formula, space group, system, functional, lattice heat conductivity [W m⁻¹ K⁻¹], kL (no isotope scattering) [W m⁻¹ K⁻¹], phonon thermal conductivity κph in grains of size 100 nm [W m⁻¹ K⁻¹], lattice heat diffusivity [mm²/s], volumetric heat capacity at constant volume [MJ/(m³ K)], heat-capacity-weighted anharmonic phonon linewidth as a percentage of frequency
rhombohedral Br1 H2 Sc1, "R-3m, No. 166", absolute temperature 300 K, r2SCAN+rVV10, 6.9, 7.0, 5.0, 3.8, 1.83, 2.9